Within optB88-vdW//rev-vdW-DF2, CCHCHCC adsorbed on Ir(211) precovered with 3.7 O per nm² (1.09 nm² cell) (remark: the same calculation in rev-vdW-DF2 missed its lab check on clean surfaces) is found to have a formation energy relative to CH$_{4}$(g) and H$_{2}$(g) of 6.23 eV and an adsorption energy difference from the bare surface (positive if weaker) of 0.93 eV.
Within r2SCAN, F bound to the O vacancy in O$_{2}$Ru (space group No. 136) (F with 3 Ru and 1 O neighbors) (remark: run without spin, though r2SCAN would give the crystal moments) is found to have a lowest of the three local vibrational mode energies of F (host atoms fixed) of 26 meV, a second-lowest of the three local vibrational mode energies of F (host atoms fixed) of 51 meV and a vibrational quantum hν of F in a rigid host (stiffest of three modes) of 62 meV.
An O atom (bonded to 3 In and 1 Ga; 3.15 Å from the defect) at an O vacancy (charge 0; the missing O was bonded to 4 In; nearest metals In at 1.8 Å, In at 2.1 Å, In at 2.2 Å, In at 2.8 Å and In at 3.5 Å) in amorphous indium gallium zinc oxide with an atomic ratio of In:Ga:Zn = 4:1:1 was studied in r2SCAN (remark: not checked against measurements; a learned potential made the glass; includes a lasting rearrangement of the glass; with the core hole its sign may differ), where its initial-state contribution to the O 1s binding energy shift from the average over O atoms in the defect-free film equals 0.62 eV and its initial-state contribution to the O 1s binding energy shift, referenced to the same atom with no defect present equals 0.25 eV.
A loss peak (mostly the symmetric C-H stretch of CH3 bonded to Si) in the infrared difference spectrum (after less before, reacting groups only, field normal to the surface, 20 cm-1 line width) of the step O-SiMe3* + SiCl4 → O-SiCl3* + SiMe3Cl (earlier: SiMe3(NMe2) binds at O-H and loses NMe2 as HNMe2) on α-cristobalite SiO2(101) with 4.9 single silanols per nm² (1.6 nm² cell) was studied in r²SCAN+rVV10 (remark: such values missed their lab check in r2SCAN+rVV10; the product may have lower forms), where its wave number (harmonic) equals 3010 cm⁻¹.